{"compound": "an O vacancy with added S near the interface of amorphous SiO2 on amorphous InGaZnO4", "system": "0.8 Å into the amorphous InGaZnO4 from interface 1", "method": "HISS", "remark": "one site in one model; a metastable level in HSE06; includes a wider rearrangement of the stack; an unsure charge correction; the same calculation in HSE06 missed its lab check", "transition level above valence band of amorphous InGaZnO4 (+4/+3) [eV]": 2.30}